Simulation summary

HSE06 hybrid DFT run on cubic In2O3, Al_In defect, charge +1, spin 1/2, on the In site with 6 O at a mean 2.19 Å, about C2 symmetry, nucleus: In with 6 O at 2.12 to 2.24 Å, 5.1 Å from the atom with the most spin, mean of 2 alike finished: quadrupole coupling eQVzz/h of ¹¹⁵In = -134 MHz, field-gradient asymmetry η = 0.47, net spin on the atom (in its Voronoi cell) = 0.000 electrons